LaY2TiO (space group P4/mmm) | HSE06 | average DOS within approximately ±0.2 eV of the Fermi level: 1.051 states/eV per atom